DFT-r2SCAN run on cubic scandia in Ia-3, #206, defect pair of a fluorine atom occupying an oxygen lattice site and an oxygen vacancy defect, charge -1 (remark: such values missed their lab check) finished: O 1s initial-state CLS (binding-energy scale, perfect-crystal reference) of one atom at a distance of 4.2 Å from the defect centre = -0.24 eV, O 1s initial-state CLS (binding-energy scale, perfect-crystal reference) of one atom at a distance of 4.3 Å from the defect centre = -0.25 eV, O 1s initial-state CLS (binding-energy scale, perfect-crystal reference) of one atom at a distance of 5.2 Å from the defect centre = -0.35 eV
DFT-r2SCAN run on hexagonal lanthana, defect pair of a hafnium atom occupying a lanthanum lattice site and an yttrium atom occupying a lanthanum lattice site, charge +1, on the O site with 4 La at 2.37 to 2.45 Å (remark: such values missed their lab check) finished: O 1s ΔBE (initial state, defective minus perfect crystal, 2-atom average at 5.4 Å from the defect center) = 0.00 eV, O 1s initial-state CLS (binding-energy scale, perfect-crystal reference) of one atom at a distance of 6.4 Å from the defect centre = -0.08 eV
DFT-r2SCAN run on zircon-type ZrSiO4, phosphorus atom occupying a silicon lattice site, charge -1 (remark: such values missed their lab check) finished: initial-state O 1s core-level binding energy shift relative to the pristine crystal, averaged over 2 atoms at 1.5 Å from the defect center (lower value of 2 inequivalent site types at that distance) = 0.23 eV, initial-state O 1s core-level binding energy shift relative to the pristine crystal for an atom 1.5 Å from the defect center (higher value of 2 inequivalent site types at that distance) = 0.38 eV, O 1s initial-state CLS (binding-energy scale, perfect-crystal reference) of one atom at a distance of 2.3 Å from the defect centre = -1.76 eV, O 1s initial-state CLS (binding-energy scale, perfect-crystal reference) of one atom at a distance of 3.0 Å from the defect centre = -0.34 eV, O 1s ΔBE (initial state, defective minus perfect crystal, 2-atom average at 3.2 Å from the defect center) = -0.43 eV, O 1s initial-state CLS (binding-energy scale, perfect-crystal reference) of one atom at a distance of 3.4 Å from the defect centre = -0.17 eV
DFT-r2SCAN run on cubic Y2O3 in Ia-3, Zr on Y's site next to interstitial O, charge +1, on the Y site with 6 O at 2.25 to 2.33 Å (remark: such values missed their lab check) finished: O 1s initial-state CLS (binding-energy scale, perfect-crystal reference) of one atom at a distance of 1.1 Å from the defect centre = 3.06 eV, O 1s initial-state CLS (binding-energy scale, perfect-crystal reference) of one atom at a distance of 1.5 Å from the defect centre = 2.93 eV, O 1s initial-state CLS (binding-energy scale, perfect-crystal reference) of one atom at a distance of 2.2 Å from the defect centre = 0.49 eV, O 1s binding energy shift from the defect-free crystal in the initial-state approximation, for one atom 2.3 Å from the defect centre (lower value of 2 site types at this distance) = 0.44 eV, initial-state O 1s core-level binding energy shift relative to the pristine crystal for an atom 2.3 Å from the defect center (higher value of 2 inequivalent site types at that distance) = 0.60 eV, O 1s initial-state CLS (binding-energy scale, perfect-crystal reference) of one atom at a distance of 2.9 Å from the defect centre = 0.52 eV
DFT-r2SCAN run on baddeleyite (zirconium dioxide), defect pair of an yttrium atom occupying a zirconium lattice site and an yttrium atom occupying a zirconium lattice site, charge 0 (remark: such values missed their lab check) finished: initial-state O 1s core-level binding energy shift relative to pristine bulk for an atom 3.1 Å from the defect center (3rd highest value among 3 inequivalent site types at that distance) = -0.24 eV, initial-state O 1s core-level shift (ΔBE) from pristine bulk for one atom in the shell 3.1 Å from the defect center, ranked 2nd of the shell's 3 site classes by decreasing value = -0.12 eV, initial-state O 1s ΔBE referenced to the defect-free host (1 atom, distance to defect center 3.1 Å, algebraic maximum over 3 nonequivalent sites at that distance) = 2.62 eV, O 1s initial-state CLS (binding-energy scale, perfect-crystal reference) of one atom at a distance of 3.2 Å from the defect centre = -0.18 eV, O 1s initial-state CLS (binding-energy scale, perfect-crystal reference) of one atom at a distance of 3.9 Å from the defect centre = -0.12 eV, O 1s initial-state CLS (binding-energy scale, perfect-crystal reference) of one atom at a distance of 4.0 Å from the defect centre = 0.02 eV
DFT-r2SCAN run on α-aluminum oxide in R-3c, #167, defect pair of a lanthanum atom occupying an aluminum lattice site and a magnesium atom occupying an aluminum lattice site, charge -1 (remark: such values missed their lab check) finished: O 1s binding energy shift from the defect-free crystal in the initial-state approximation, for one atom 2.9 Å from the defect centre (lower value of 2 site types at this distance) = -1.17 eV, initial-state O 1s core-level binding energy shift relative to the pristine crystal for an atom 2.9 Å from the defect center (higher value of 2 inequivalent site types at that distance) = -0.86 eV, O 1s binding energy shift from the defect-free crystal in the initial-state approximation, for one atom 3.4 Å from the defect centre (lower value of 2 site types at this distance) = -0.91 eV, initial-state O 1s core-level binding energy shift relative to the pristine crystal for an atom 3.4 Å from the defect center (higher value of 2 inequivalent site types at that distance) = -0.70 eV, O 1s initial-state CLS (binding-energy scale, perfect-crystal reference) of one atom at a distance of 3.5 Å from the defect centre = -0.76 eV, O 1s initial-state CLS (binding-energy scale, perfect-crystal reference) of one atom at a distance of 4.0 Å from the defect centre = -0.73 eV
DFT-r2SCAN run on monoclinic hafnia, defect pair of a lanthanum atom occupying a hafnium lattice site and hydrogen in an interstitial position, charge -2 (remark: such values missed their lab check) finished: O 1s initial-state CLS (binding-energy scale, perfect-crystal reference) of one atom at a distance of 3.0 Å from the defect centre = -0.36 eV, O 1s binding energy shift from the defect-free crystal in the initial-state approximation, for one atom 3.2 Å from the defect centre (lower value of 2 site types at this distance) = -0.60 eV, initial-state O 1s core-level binding energy shift relative to the pristine crystal for an atom 3.2 Å from the defect center (higher value of 2 inequivalent site types at that distance) = -0.38 eV, O 1s initial-state CLS (binding-energy scale, perfect-crystal reference) of one atom at a distance of 3.4 Å from the defect centre = -0.55 eV, O 1s initial-state CLS (binding-energy scale, perfect-crystal reference) of one atom at a distance of 3.5 Å from the defect centre = -0.48 eV, O 1s initial-state CLS (binding-energy scale, perfect-crystal reference) of one atom at a distance of 3.7 Å from the defect centre = -0.62 eV
DFT-r2SCAN run on HfSiO4 (hafnium orthosilicate) in I4_1/amd, #141, defect pair of a fluorine atom occupying an oxygen lattice site and a silicon vacancy defect, charge -3 (remark: such values missed their lab check) finished: O 1s initial-state CLS (binding-energy scale, perfect-crystal reference) of one atom at a distance of 2.0 Å from the defect centre = -2.59 eV, O 1s ΔBE (initial state, defective minus perfect crystal, 2-atom average at 2.2 Å from the defect center) = -2.75 eV, O 1s ΔBE (initial state, defective minus perfect crystal, 2-atom average at 3.0 Å from the defect center) = -0.84 eV, O 1s ΔBE (initial state, defective minus perfect crystal, 2-atom average at 3.1 Å from the defect center) = -0.72 eV, O 1s initial-state CLS (binding-energy scale, perfect-crystal reference) of one atom at a distance of 3.2 Å from the defect centre = -0.99 eV, Si 2p initial-state CLS (binding-energy scale, perfect-crystal reference) of one atom at a distance of 3.3 Å from the defect centre = -0.76 eV